Formula & Space group & System & Functional & Remark & Result \\
\hline
Al$_{3}$V & I4/mmm & complex of one V atom on an Al site and one Al vacancy, D0₂₂ phase & PBEsol & not checked against measurements; uses lower magnetic states in which it wasn't relaxed & pair binding energy for Al vacancy and V on Al's site (energy cost of separating the pair) 0.28 eV \\
C$_{2}$H$_{4}$* + O* -> CH$_{2}$CH* + OH* on Ni (111) & - & - & RPBE//rev-vdW-DF2 & - & reaction barrier referenced to the separately adsorbed reactants 1.29 eV \\
the gas-phase reaction [LuH3]2 → 2 LuH3 & - & - & ωB97M-V//PBE0-D3(BJ) & not checked against measurements & dissociation enthalpy (T = 298 K) 245.2 kJ/mol; ΔG (298 K, 1 bar) 188 kJ/mol; ΔG (500 K, 1 bar) 149 kJ/mol; ΔG (700 K, 1 bar) 110 kJ/mol \\
the gas-phase reaction IrCl(CO)2 + SiH4 → IrH(CO)2 + SiH3Cl & - & - & CCSD(T)//PBE0-D3(BJ) & not checked against measurements & ΔrH(298 K) 30.2 kJ/mol \\
stepped H-covered Si(001)-(2×1) with SB steps of the rebonded type & - & reaction AsH3(g) + H* → AsH2* + H2(g) (exchange with a surface group; the two bonds swap partners) at a surface Si atom that is rebonded to a step, A = 4.73 nm² per surface cell & transition-state theory on RPBE//r2SCAN+rVV10 & not checked against measurements; a lower path may exist & lg(r/s⁻¹) per free surface site, gas → TS, 1 Torr, 400 °C -12.8; lg(r/s⁻¹) per free surface site, gas → TS, 1 Torr, 600 °C -9.1; lg(r/s⁻¹) per free surface site, gas → TS, 1 Torr, 800 °C -6.7; lg(r/s⁻¹) per free surface site, gas → TS, 1 Torr, 1000 °C -5.1 \\
4H-SiC & P63mc & Cu on C's site, 4H polytype, quasi-cubic (k) C site, neutral, 3 unpaired electrons, 1e20 defects/cm³ & HSE06 (partly with r2SCAN force constants) + T-matrix and Boltzmann transport & the same calculation in r2SCAN missed its lab check; leaves out scattering by the defect's spin or reorientation; from a small supercell, whose images affect the defect strongly & mean defect scattering rate of 2 THz phonons 0.77 ns⁻¹; mean defect scattering rate of 3 THz phonons 13 ns⁻¹; mean defect scattering rate of 4 THz phonons 620 ns⁻¹; mean defect scattering rate of 6 THz phonons 58 ns⁻¹; mean defect scattering rate of 8 THz phonons 100 ns⁻¹; mean defect scattering rate of 12 THz phonons 130 ns⁻¹ \\
the reaction Al(C2H5)(Cp)* → Al(C2H5)* + (Cp)* on Al/Co-terminated CoAl(110) & - & - & optB88-vdW//rev-vdW-DF2 & the same calculation in rev-vdW-DF2 missed its lab check & reaction barrier measured from the adsorbed reactant 0.40 eV \\
NiCp adsorbed on Al/Ni-terminated NiAl(110) precovered with 3.7 I per nm² & - & 1.64 nm² cell & rev-vdW-DF2 & - & nearest-neighbour distance from adsorbate Ni to surface Ni 2.41 Å; shortest Ni-Al distance (adsorbate Ni, surface Al) 2.49 Å; maximum Ni-C bond length within the adsorbate 2.11 Å; C-C bond length of the adsorbed species 1.43 Å \\
a free-standing (101) film of 8 cation layers cut from polar orthorhombic (Pca21) ZrO2 & - & polar axis c, with 3 × (O replaced by NH) on each face per 37 Å² cell, faces named by its polarization as cut & r2SCAN+rVV10 & not checked against measurements; the film left that phase as it relaxed, and what it became depends on the search & mean bond length of N bound to 4 cations (inside the film) 2.16 Å; mean Bader charge of N bound to 4 cations (inside the film) -1.69 e \\
Ta & Im-3m & slip by 1/2[11-1] on (112) & LDA on r2SCAN geometries & not checked against measurements & unstable stacking fault energy γ$_{usf}$ with relaxation only normal to the slip plane 895 mJ/m² \\
ZnO & - & vacancy-aluminum pair ($\mathrm{V_{Zn}}$–$\mathrm{Al_{Zn}}$), charge +1, spin 1, about Cs symmetry, nucleus: Zn with 4 O at 1.93 to 2.01 Å, 2.01 Å from the atom with the most spin, mean of 2 alike & HSE06 & - & ⁶⁷Zn electric quadrupole coupling e²qQ/h 17.4 MHz; EFG asymmetry parameter η 0.08; Voronoi spin population of the atom 0.008 electrons; net s-electron spin within the atom's projector augmented-wave sphere -0.005 electrons; p-orbital spin population in the atom's PAW sphere -0.006 electrons; d-projected spin magnetization within the atom's PAW sphere 0.018 electrons \\
InGaZnO$_{4}$ (amorphous) & - & In atom (bonded to 6 O at 2.06 to 2.39 Å), non-defective cell, melt-quench realization 3 & LAK on r2SCAN geometries & such values missed their lab check, which had only other elements; a learned potential made the glass & ¹¹⁵In NQCC (C_Q) -257 MHz \\